DFT results

GeSi3 (Pmn21) (+3% biaxial strain in the (010) plane, other dimensions held) was studied in HSE06@PBE, where its calculated band-gap energy equals 1.02 eV.
Within r2SCAN, zinc blende indium(III) antimonide (F-43m) (+0.8% [111] uniaxial strain) (remark: doubtful: so small a gap may close between the k-points) is found to have a calculated band-gap energy of 0.07 eV. As measured, unstrained InSb (ZnS type, F-43m) has a band gap of 0.17 eV (298 K).
Within HSE06, Cd$_2$SiMoO$_7$ (Cm) is found to have a calculated band-gap energy of 3.71 eV.
NiGeS2 (P-3m1) (on the lattice of NiPtS2) was studied in RPBE, where its calculated band-gap energy equals 0.00 eV.
MgSiO3 (C2/m) was studied in GLLB-SC, where its calculated band-gap energy equals 8.13 eV. As measured, MgSiO3 (enstatite, Pbca) has a band gap of 8.8 eV (300 K, normal-incidence specular reflectance).
Within PBEsol, the cesium silver gallium chloride Cs$_2$AgGaCl$_6$ (P4/mmm) (at 1 GPa) is found to have a calculated band-gap energy of 0.00 eV.
Within PBE, Mg2CdZnO4 (P4mm) is found to have a calculated band-gap energy of 0.45 eV.
K3CO3F (R-3c) (-1% biaxial strain in the (10-10) plane) was studied in HSE06@PBE, where its calculated band-gap energy equals 5.72 eV.